DFT results

Within r2SCAN, Si on Al's site next to interstitial N in wurtzite AlN (P63mc) (charge +1, Cs symmetry, local vibrational mode: the 2nd highest of 2, mostly of atoms other than the defect's N and Si, in a phonon gap) (remark: its lab check passed, but had no case like this) is found to have an isotope shift of the harmonic wavenumber (³⁰Si in place of ²⁸Si at the defect's Si) of -0.7 cm-1.
Si on As's site next to a vacancy of As in zinc-blende GaAs (F-43m) (charge 0, C1 symmetry, local vibrational mode: the 3rd highest of 3, mainly a stretch of Ga-Si) was studied in r2SCAN, where its isotope shift of the harmonic wavenumber (³⁰Si in place of ²⁸Si at the defect's Si) equals -8.5 cm-1.
Within r2SCAN, Y on La's site next to interstitial H in hexagonal La2O3 (P-3m1) (charge -1, Cs symmetry, local vibrational mode: the 2nd highest of 4) is found to have an isotope shift of the harmonic wavenumber (D in place of the defect's H) of -258.2 cm-1 and a harmonic H/D wavenumber ratio (D in place of the defect's H) of 1.365.
The C–O complex (C<sub>P</sub>–O<sub>P</sub>) in InP (charge 0, Cs symmetry, local vibrational mode: the 4th highest of 6) was studied in r2SCAN (remark: the structure may be metastable in r2SCAN), where its isotope shift of the harmonic wavenumber (¹⁸O in place of ¹⁶O at the defect's O) equals -20.0 cm-1.
The C–H complex (C<sub>Si</sub>–H<sub>i</sub>) in 3C-SiC (3C polytype, charge +1, C3v symmetry, local vibrational mode: the 2nd highest of 4, 2-fold degenerate) was studied in r2SCAN (remark: may lie within the host's longitudinal optical band), where its isotope shift of the harmonic wavenumber (D in place of the defect's H) equals -7.6 cm-1, its harmonic H/D wavenumber ratio (D in place of the defect's H) equals 1.008 and its isotope shift of the harmonic wavenumber (¹³C in place of ¹²C at the defect's C) equals -12.1 cm-1.
Within r2SCAN, the Al–vacancy complex (Al<sub>Ga</sub>–V<sub>Ga</sub>) in GaN (charge -2, C1 symmetry, local vibrational mode: the highest of 5 found about its light atoms, mainly a stretch of N-Al) is found to have an isotope shift of the harmonic wavenumber (¹⁵N in place of ¹⁴N at an N 1.80 Å from the defect's Al) of -21.0 cm-1.
Within r2SCAN, the Al–H complex (Al<sub>Hf</sub>–H<sub>i</sub>) in polar orthorhombic HfO<sub>2</sub> (Pca2<sub>1</sub>) (charge 0, C1 symmetry, local vibrational mode: the highest of 2, mainly a stretch of O-H) (remark: rough, as the stretch pulls hard on its neighbours) is found to have an isotope shift of the harmonic wavenumber (D in place of the defect's H) of -942.7 cm-1, a harmonic H/D wavenumber ratio (D in place of the defect's H) of 1.375 and an isotope shift of the harmonic wavenumber (¹⁸O in place of ¹⁶O at an O 0.98 Å from the defect's H) of -10.7 cm-1.
The Mg–Si complex (Mg<sub>Zn</sub>–Si<sub>Zn</sub>) in ZnO (charge +2, Cs symmetry, local vibrational mode: the highest of 9 found about its light atoms) was studied in r2SCAN (remark: its lab check passed, but had no case like this; further local modes may be missing), where its isotope shift of the harmonic wavenumber (³⁰Si in place of ²⁸Si at the defect's Si) equals -12.7 cm-1.
Within r2SCAN, the N–vacancy complex (N<sub>P</sub>–V<sub>P</sub>) in GaP (charge +3, Cs symmetry, local vibrational mode: the 2nd highest of 3) is found to have an isotope shift of the harmonic wavenumber (¹⁵N in place of ¹⁴N at the defect's N) of -14.4 cm-1.
Within r2SCAN, the vacancy–H complex (V<sub>Al</sub>–H<sub>i</sub>) in theta-Al<sub>2</sub>O<sub>3</sub> (charge -1, Cs symmetry, local vibrational mode: the only one, mainly a stretch of O-H) is found to have an isotope shift of the harmonic wavenumber (D in place of the defect's H) of -988.9 cm-1, a harmonic H/D wavenumber ratio (D in place of the defect's H) of 1.374 and an isotope shift of the harmonic wavenumber (¹⁸O in place of ¹⁶O at an O 0.97 Å from the defect's H) of -11.6 cm-1.
Ga on Zr's site next to N on O's site in monoclinic ZrO2 (P21/c) (charge +4, at a 3-fold site of O, C1 symmetry, local vibrational mode: the 3rd highest of 3) was studied in r2SCAN (remark: its lab check passed, but had no case like this; the structure may be metastable in r2SCAN; may lie within the host's longitudinal optical band), where its isotope shift of the harmonic wavenumber (¹⁵N in place of ¹⁴N at the defect's N) equals -6.0 cm-1.